Simulation summary

| formula | space group | method | energy of formation [eV/atom] |
|---|---|---|---|
| K3PbF7 | #8 | r²SCAN | -2.7 |